Calculated properties

α-Al2O3 in R-3c, rhombohedral, V_Al–Ge_Al pair, charge -1, spin 1/2, about C1 symmetry, nucleus: O with 3 Al at 1.87 to 1.99 Å, with the most spin; HSE06; net p spin on the atom (in its PAW sphere) 0.656 electrons
a-InGaZnO4, Zn atom (bonded to 4 O; 3.85 Å from the defect) at an O vacancy holding one H (charge -1; as H on metal; the missing O was bonded to 2 In and 2 Zn; nearest metals In at 2.0 Å, Zn at 2.0 Å, In at 2.5 Å, Zn at 2.8 Å and Ga at 3.6 Å); r2SCAN (remark: such values missed their lab check; a learned potential made the glass; it may ionize in a larger cell; metals trap two of the electrons, and in HSE06 such forms are almost never as stable as charge +1); quadrupole coupling C_Q of ⁶⁷Zn 30.1 MHz; field-gradient asymmetry η 0.32
OH-terminated α-cristobalite SiO2(101), 4.9 single SiOH/nm², reaction O-HfCl3* + H2O → O-HfCl2(OH)* + HCl (co-reactant's ligand exchange; following O-H* + HfCl4 → O-HfCl3* + HCl; the grafted Hf is bonded to one O and one OH of the surface), 1.63 nm² simulation cell; transition-state theory on rev-vdW-DF2//r²SCAN+rVV10 (remark: r2SCAN+rVV10 missed its lab check on barriers; the products lie above the transition state); log10 of the rate constant of crossing the barrier in s⁻¹ (from the adsorbed state, 400 °C) 7.5
regular O atom near the interface of amorphous Al2O3 on β-Ga2O3(-201), 3.4 Å into the amorphous Al2O3 from interface 1, total charge +1, reaction: O-H → H on another O, sought towards the channel's middle; r²SCAN + harmonic transition-state theory (remark: one path at one site in one model; the reactants have a lower arrangement; only H's modes are counted, with one too many at the saddle; no tunnelling; not checked against measurements); kinetic isotope effect on the forward rate, hydrogen over deuterium (at 125 °C) 2.4; kinetic isotope effect on the forward rate, hydrogen over deuterium (at 400 °C) 1.6
Cu adatom on a freestanding 1T-phase SnS2 monolayer; rev-vdW-DF2 (remark: depends on the cell's size; such values missed their lab check); transition level above valence band (0/-1) 1.54 eV; transition level below conduction band (0/-1) -0.06 eV; transition level relative to the vacuum level (0/-1) -5.40 eV
isolated V⁰–Ag⁰ atom pair, spin-polarized (unrestricted), lowest state found; scalar-relativistic r²SCAN; expectation value of S² (0.6 Å apart) 2.01; expectation value of S² (0.7 Å apart) 6.02; expectation value of S² (0.8 Å apart) 6.03; expectation value of S² (0.9 Å apart) 6.04; expectation value of S² (1 Å apart) 6.05; expectation value of S² (1.1 Å apart) 6.06
clean TiN(100), reaction Mo(C6H6)2 → C12H11Mo* + H* (by C-H scission, on the surface's metal atoms) at a full inhibitor layer of aniline (bound by aniline → C6H6N* + ½ H2; 4.5 per nm²), 10 Pa gas pressure, 1.78 nm² cell; transition-state theory on optB88-vdW//r²SCAN+rVV10 (remark: not checked against measurements; a spectator ligand has slipped on or left its metal; other bonds change too; with estimated vibrations); log10 of the reverse rate constant in s⁻¹ (250 °C) 12.2
gas-phase reaction Rh(EtCp)(cod) → Rh(cod) + EtCp, cod: 1,5-cyclooctadiene; a collision-limit estimate on PBE0-D3(BJ) with Lindemann falloff (remark: not checked against measurements); log10 of an upper bound on the rate constant in s⁻¹ (300 °C, in 100 Pa of N2) -13.0